Computed values

r²SCAN+rVV10 with HSE06 band edges predicts that a silver-site vacancy (VAg) in AgCd$_2$AlTe$_4$ [I-42m] (growth conditions giving the lowest defect formation energy) has a defect formation energy at the valence band maximum (q = 0) of 0.92 eV and a defect formation energy at the valence band maximum (q = -1) of 0.97 eV.

r²SCAN with HSE06 band edges predicts that a silver antisite on the cadmium site (AgCd) in wurtz-stannite AgCd$_2$GaS$_4$ (growth conditions giving the lowest defect formation energy) has a defect formation energy at the valence band maximum (q = +2) of 1.32 eV, a defect formation energy at the valence band maximum (q = +1) of 0.83 eV, a defect formation energy at the valence band maximum (q = 0) of 0.69 eV and a defect formation energy at the valence band maximum (q = -1) of 1.43 eV.

r²SCAN with HSE06 band edges predicts that a thallium atom occupying a lead lattice site (TlPb) in PbUO$_4$ [Pbcm] (growth conditions giving the lowest defect formation energy) has a defect formation energy at the valence band maximum (q = +1) of 0.11 eV, a defect formation energy at the valence band maximum (q = 0) of 1.28 eV and a defect formation energy at the valence band maximum (q = -1) of 1.97 eV.

r²SCAN with HSE06 band edges gives a zinc atom occupying a lithium lattice site (ZnLi) in LiMg$_2$RuH$_7$ [P6$_3$/mmc] (atomic chemical potentials pinned by the products of host decomposition) a defect formation energy at the valence band maximum (q = +1) of -1.67 eV, a defect formation energy at the valence band maximum (q = 0) of 2.77 eV and a defect formation energy at the valence band maximum (q = -1) of 5.80 eV.

r²SCAN with HSE06 band edges gives the lithium interstitial ($\mathrm{Li_{i}}$) in α-Sr$_3$(PO$_4$)$_2$ [R-3m] (growth conditions giving the lowest defect formation energy) (remark: further charges may be stable) a defect formation energy at the valence band maximum (q = +1) of -2.45 eV.

r²SCAN with HSE06 band edges predicts that a copper atom occupying a silicon lattice site (CuSi) in sinoite (Si$_2$ON$_2$) (growth conditions giving the lowest defect formation energy) has a defect formation energy at the valence band maximum (q = +1) of 6.53 eV, a defect formation energy at the valence band maximum (q = 0) of 7.01 eV, a defect formation energy at the valence band maximum (q = -1) of 8.68 eV, a defect formation energy at the valence band maximum (q = -2) of 11.80 eV and a defect formation energy at the valence band maximum (q = -3) of 17.33 eV.

r²SCAN+rVV10 with HSE06 band edges gives a selenium antisite on the tungsten site (SeW) in WSeS [P-3m1] (growth conditions giving the lowest defect formation energy) a defect formation energy at the valence band maximum (q = +2) of 4.29 eV, a defect formation energy at the valence band maximum (q = +1) of 3.98 eV, a defect formation energy at the valence band maximum (q = 0) of 3.75 eV, a defect formation energy at the valence band maximum (q = -1) of 4.47 eV and a defect formation energy at the valence band maximum (q = -2) of 5.78 eV.

r²SCAN with HSE06 band edges predicts that interstitial H in Mg3ZnO4 [P-43m] (in the growth that favours it most) has a defect formation energy at the valence band maximum (q = +1) of -1.42 eV and a defect formation energy at the valence band maximum (q = -1) of 6.21 eV.